Computed values

When Ru8PbB9 in R3m (dopants far apart) is calculated with r2SCAN, the N(E) within ~0.4 eV of EF is 0.293 states/eV per atom.
We ran r²SCAN-L on Cu_Si in Ti5Si3 in P6_3/mcm (Cu doping level: 16.7%) and found that its N(E) within ~0.4 eV of EF is 0.821 states/eV per atom.
When Y2Ga3Al3 in R-3m is calculated with r²SCAN+rVV10, the N(E) within ~0.4 eV of EF is 0.332 states/eV per atom.
We ran HSE06 on C substituting for N in MgTaN2 in I41/amd (1 in 16) and found that its N(E) within ~0.4 eV of EF is 0.144 states/eV per atom.
When N_Se (site 2 of 3) in TiMo3S5Se3 in Cm (1 out of 6) is calculated with GFN1-xTB (tight binding) (remark: doubtful: it relaxed to a cell whose proportions differ from the given one's by over 8%), the N(E) within ~0.4 eV of EF is 0.445 states/eV per atom.
We ran r²SCAN+rVV10 on Ni8Sn2Sb in Immm and found that its N(E) within ~0.4 eV of EF is 0.749 states/eV per atom.
We ran optB88-vdW on Sn_Au (q = 0) (next to 1 Ag, 6 In and 1 Sn) in AgIn6Au5Sn3 in P1 (30-atom supercell) and found that its N(E) within ~0.4 eV of EF is 0.337 states/eV per atom.
We ran HSE06 on L12 TaCo3 in Pm-3m and found that its N(E) within ~0.4 eV of EF is 0.394 states/eV per atom.
We ran PBEsol on Au_Ni (site 3 of 4) in CoPdNi in P3m1 (Au doping level: 8.33%) and found that its N(E) within ~0.4 eV of EF is 1.177 states/eV per atom, its spin polarisation near the Fermi level is -58.74 %, its net spin magnetization integrated over the cell is 31.85 μB and its largest single-site spin moment (m_max) is 1.893 μB.
When MoCo2Cu in I4/mmm is calculated with HSE03, the N(E) within ~0.4 eV of EF is 0.453 states/eV per atom, the arithmetic mean of the Voigt and Reuss shear moduli is 105.8 GPa, the polycrystalline Young's modulus (Hill) is 279.4 GPa, the isotropic Poisson ratio (VRH) is 0.320, the longitudinal wave velocity of the polycrystalline aggregate is 6.327 km s⁻¹ and the speed of sound (shear waves, polycrystal) is 3.254 km s⁻¹.
When Sn_Pd (q = 0) (site 2 of 3) in Sr2Pd4Sn3As in P-4m2 (30-atom supercell) is calculated with PBEsol, the N(E) within ~0.4 eV of EF is 0.464 states/eV per atom.
We ran PBEsol on Sn_In (4-fold site) in Sr2Pd2In3 in C2/m (1 out of 12) and found that its N(E) within ~0.4 eV of EF is 0.495 states/eV per atom.
We ran r2SCAN on Va_Y (q = 0) (next to 12 Si) in Y2NiSi3 in P6/mmm (24-atom supercell) and found that its N(E) within ~0.4 eV of EF is 0.346 states/eV per atom.
When In_W in WRh3 in P6_3/mmc (1 out of 6) is calculated with HSE06 (remark: doubtful: the average over energy may be far from the value at the Fermi level itself, and can even change the other way), the N(E) within ~0.4 eV of EF is 0.523 states/eV per atom.
When La2Pt4Al3Si in P-4m2 is calculated with HSE06, the N(E) within ~0.4 eV of EF is 0.474 states/eV per atom.
We ran HISS on A15 Nb3Si and found that its N(E) within ~0.4 eV of EF is 0.846 states/eV per atom.
When AcMnOTe2 in C2/m is calculated with r²SCAN+rVV10 (remark: not the ground state), the N(E) within ~0.4 eV of EF is 0.256 states/eV per atom, the spin polarisation near the Fermi level is 70.52 % and the largest single-site spin moment (m_max) is 4.086 μB.
We ran PBEsol on Va_Co (q = 0) in orthorhombic La2CoO4 in Cmce (28-atom supercell) and found that its N(E) within ~0.4 eV of EF is 0.209 states/eV per atom, its spin polarisation near the Fermi level is -54.63 %, its net spin magnetization integrated over the cell is 2.828 μB and its largest single-site spin moment (m_max) is 1.988 μB.
We ran mBEEF on Ti_Ag in L12 Pt3Ag in Pm-3m (1 out of 8) and found that its N(E) within ~0.4 eV of EF is 0.813 states/eV per atom.
When Al substituting for Ru in SrRuO3 in I4/mcm (25% Al) is calculated with r2SCAN, the N(E) within ~0.4 eV of EF is 0.173 states/eV per atom, the spin polarisation near the Fermi level is -69.54 %, the net spin magnetization integrated over the cell is 7 μB and the largest single-site spin moment (m_max) is 1.466 μB.
We ran r²SCAN+D3(BJ)-ATM on Mo substituting for Ti (13-fold site) in Ti4In2C in I41/amd (1 in 16) and found that its N(E) within ~0.4 eV of EF is 0.678 states/eV per atom.
When Hf2RhAl3 in R-3m is calculated with r2SCAN, the N(E) within ~0.4 eV of EF is 0.679 states/eV per atom.
When Ta4Ni3PtSi4 in P-43m is calculated with mBEEF, the N(E) within ~0.4 eV of EF is 0.778 states/eV per atom and the formation energy referenced to the F-43m phases of TaPtSi and TaNiSi is -6.457 meV/atom.
When Va_Cu (q = 0) (site 1 of 2) in AgCu4F8 in C2/m (26-atom supercell) is calculated with r²SCAN+rVV10, the N(E) within ~0.4 eV of EF is 0.230 states/eV per atom, the spin polarisation near the Fermi level is -63.28 %, the net spin magnetization integrated over the cell is 7 μB and the largest single-site spin moment (m_max) is 0.773 μB.